Simulation summary

r2SCAN meta-GGA run on La3Bi2S (space group P-3m1), (11-20) surface, 4.5 Å film finished: density of states within about 0.2 eV of the Fermi energy = 0.472 states/eV per atom
r2SCAN-L run on ordered RbCd₀.₅Zn₀.₅F₃ (space group Fm3̄m) finished: calculated largest Eg near the Fermi energy = 3.713 eV, calculated highest occupied to lowest unoccupied eigenvalue gap = 3.713 eV
DFT (PBEsol) run on Ni₂Co₃Rh (space group Pm) (remark: doubtful: it relaxed to a cell whose proportions differ from the given one's by over 8%) finished: density of states within about 0.4 eV of the Fermi energy = 1.118 states/eV per atom, DOS spin polarization near EF = -43.19 %, largest on-site spin moment = 1.806 μB
TM run on Ga₂FeLa₈ (space group P1̄), barium replacing lanthanum (BaLa) (next to 4 Ga and 10 La), site fraction 1/24 (remark: doubtful: it includes the strain energy of another functional's geometry) finished: substitution energy E_sub = 0.5 eV